DFT results

ZnTiH6 (Fm-3m) was studied in PET-MAD-S 1.6 (machine-learned potential), where its formation energy equals 0.3 eV per atom.